- TiNiSi2 (P4/nmm): vdW-DF DOS near EF (about ±0.2 eV) 0.727 states/eV per atom
- LaRhPdSbAs (100) surface (No. 129), 8.9 Å thick film: r2SCAN DOS near EF (about ±0.2 eV) 0.556 states/eV per atom
- Au5In2 (C2/c), (001) surface, 11.3 Å film: HSE06 DOS near EF (about ±0.2 eV) 0.268 states/eV per atom
- Co2AgAl4 (No. 166): optB86b-vdW DOS near EF (about ±0.2 eV) 0.558 states/eV per atom, degree of spin polarisation around EF -25.82 %, maximum site-projected spin moment 0.584 μB